compound, space group, system, method, remark, result, expt.
Sn5MgTe6, C2/m, "(010) face, 19.8 Å film", rVV10, -, electron affinity (EA) 4.34 eV, -
Pb7S2Se2Te3, P-1, "(110) face, 8.5 Å film", PBEsol, -, computed Eg^dir 0.851 eV, -
Sr3CaN2H2, R-3m, -, PBEsol, -, CBM effective mass 0.57 m₀, -
PtCu2, P-3m1, "(11-20) surface, 6.7 Å film", EV93, -, N(E) within ~0.2 eV of EF 0.528 states/eV per atom, -
hexagonal tungsten carbide, -, "substitutional Ti impurity at the W site, 1 in 18", r²SCAN, -, a-axis length 2.915 Å; unit-cell edge length c 2.831 Å; average bond length at the dopant site (6 nearest neighbors) 2.223 Å; lattice volume change on a per-atom basis 0.047 %, -
zinc metatitanate, P-1, "(001) face, 10.0 Å film", HSE06, -, computed bandgap 4.87 eV, bulk ZnTiO3 (R-3): band gap = 3.1 eV
In4CdSb4S, R3m, "(11-20) face, 6.8 Å film", PBEsol, -, computed Eg^dir 0.572 eV, -
Ta6Nb, C2/m, "(100) surface, 15.4 Å film", SevenNet-l3i5 (machine-learned potential), -, specific surface energy 2.28 J m⁻², -
MnCr2, P-3m1, "(0001) face, 12.2 Å film", r²SCAN, doubtful, mean nearest-neighbour distance 2.320 Å; vertical distance between the film's topmost and bottommost nuclei 10.94 Å; minimum atomic pair distance r_min 2.205 Å, -
InHf2N, P6_3/mmc, "substitutional W impurity at the Hf site, 1 in 16", PBEsol, -, energy of substitution 2.63 eV, -
MnAu4Ag, P4/mmm, "(101) surface, 9.4 Å film", PBEsol+DMFT, not the ground state, computed bandgap 0.00 eV, -
PtGeTe, P2_13, "(001) face, 12.5 Å film", PBEsol, -, specific surface energy 0.92 J m⁻², -
Sb3AsS6, -, "neutral As on the Sb site (3-fold site) in a sheet, 40-atom cell", MS-B86bl, doubtful, electron affinity (EA) 4.23 eV, -
Mn3Ge, I4/mmm, -, r²SCAN, -, N(E) within ~0.4 eV of EF 0.537 states/eV per atom; degree of spin polarisation around EF -28.47 %; maximum site-projected spin moment 3.712 Bohr magnetons, "ordered moment = 1.7 μB (D0_22, for Mn, 298 K, composition Mn3.4Ge, site II, alternative solution)"
Ge3Sb2Se2Te4, Cm, "neutral Se on the Sb site (site 2 of 2), 33-atom cell", r²SCAN+rVV10, -, mean radial displacement of the defect's first coordination shell (positive outward) 0.044 Å; displacement d_max of the most displaced host atom 0.360 Å, -
Sn2ZnTm, P4/nmm, -, SevenNet-0 (machine-learned potential), -, enthalpy of formation -0.43 eV/atom, -
Ba3Mg2Al7, R-3m, "Si substituting for Al (6-fold site), 1 in 28", r²SCAN, doubtful, energy of substitution 0.07 eV, -
Pt3Sb2, Ibam, "(110) face, 11.1 Å film", r²SCAN+D3(BJ), -, N(E) within ~0.2 eV of EF 0.415 states/eV per atom, -
CoAg3Cu2, P3m1, -, PET-OMat-S (machine-learned potential), -, bulk elastic modulus 113 GPa, -
GeSi11, R3, "substitutional As impurity at the Ge site, 1 in 4", vdW-DF2, doubtful, energy of substitution 0.67 eV, -
VLaN2, P3_121, "(10-10) face, 11.2 Å film", HSE06, doubtful: it includes the strain energy of another functional's geometry, specific surface energy 0.97 J m⁻², -
Lu2C3N6, R-3c, "substitutional Sc impurity at the Lu site, 1 in 8", DD-r²SCANH, -, computed largest eigenvalue gap in the neighborhood of the Fermi level 6.351 eV; computed E_LUMO − E_HOMO 6.351 eV, -
Be2FrBO3F2, R32, "neutral Fr vacancy defect, 36-atom cell, from the pure elements", PBEsol, -, defect formation enthalpy ΔHf 5.97 eV, -
InAg4, R-3m, "(10-11) face, 7.7 Å film", HSE06, doubtful: it includes the strain energy of another functional's geometry, specific surface energy 0.63 J m⁻², -
Sn4Ir, -, "thin film exposing the (100) face, about 13 Å thick", r²SCAN, doubtful, N(E) within ~0.2 eV of EF 0.495 states/eV per atom, -
MnTiO4, I-4m2, "substitutional vanadium impurity at the Mn site, 1 in 5", mBEEF, -, computed largest eigenvalue gap in the neighborhood of the Fermi level 1.077 eV; computed E_LUMO − E_HOMO 0.039 eV, -
Ag3TeSe3Br, R3m, -, HSE06, -, computed bandgap 1.85 eV, -
MoNbS2Se2, C2/m, -, MS1, -, computed bandgap 0.00 eV, -
AlGaIn2P4, Pm, "neutral Ga vacancy defect (site 1 of 2), 32-atom cell, from the pure elements", HSE06, doubtful: it includes the strain energy of another functional's geometry, defect formation enthalpy ΔHf 5.24 eV, -
Hf2TiSiC4, P3m1, -, HSE06, -, computed largest eigenvalue gap in the neighborhood of the Fermi level 1.573 eV; computed E_LUMO − E_HOMO 1.573 eV, -
V3Ba2O9, P2_1, "substitutional Y impurity at the vanadium site (site 1 of 3), 1 in 6", LDA, -, cell spin magnetic moment 0.001 Bohr magnetons; maximum site-projected spin moment 0.000 Bohr magnetons, -
LuLi2KSb2, P-3m1, "(11-20) face, 11.5 Å film", HSEsol, -, E_vac − E_VBM 3.92 eV, -